1. Mg2Pb [Fm-3m], (111) surface, 4.0 Å film: r2SCAN theoretical smallest direct gap 0.357 eV
2. zinc-blende InAs [No. 216], substitutional lead on the indium site, x_Pb = 12.5%: PBEsol lattice constant a 6.149 Å, mean dopant–neighbour distance over the 4 closest atoms 2.758 Å, volume change per atom 2.880 %